BaSr3Pd2Ag6Ga8 in Fmm2 by hybrid DFT (HSE06) -> formation energy -0.40 eV/atom
Pt2Co3Ni2Al7 in P2/m by SevenNet-l3i5 (machine-learned potential) -> formation energy -0.75 eV/atom
MoWTe4 in Pmn21 by OFR2 (remark: doubtful: it includes the strain energy of another functional's geometry) -> formation energy -0.21 eV/atom
Na2ZnSiSe4 in I-4 by PET-MAD-S 1.6 (machine-learned potential) -> formation energy -0.96 eV/atom
Ti5MoC6 in C2/m by DFT-PBEsol -> formation energy -0.81 eV/atom
Sc2SbSe in R-3m by DFT-PBEsol -> formation energy -1.33 eV/atom
Hf2Zr2SiC2 in Cmcm by PET-MAD-S 1.6 (machine-learned potential) -> formation energy -0.93 eV/atom
Rb4SSe in R-3m by hybrid DFT (HSE06) -> formation energy -1.12 eV/atom
BiS2 in C2/m by r²SCAN+D3(BJ) -> formation energy -0.43 eV/atom
Cd2Zn6Se5STe2 in Cm by hybrid DFT (HSE06) -> formation energy -0.75 eV/atom
BaIrP in Cmce by hybrid DFT (HSE06) (remark: doubtful: it includes the strain energy of another functional's geometry) -> formation energy -1.09 eV/atom
WTa4Nb2 in Cm by WC (remark: doubtful: it includes the strain energy of another functional's geometry) -> formation energy -0.01 eV/atom
CaMg3Nb2N6 in P1 by MS1 -> formation energy -1.09 eV/atom
AgCu7 in I4/mmm by DFT-PBEsol -> formation energy 0.05 eV/atom
VFe2SnPb2 in Amm2 by DFT-PBEsol -> formation energy 0.21 eV/atom
KNaLi4Ag2I8 in Cm by DFT-PBEsol -> formation energy -1.12 eV/atom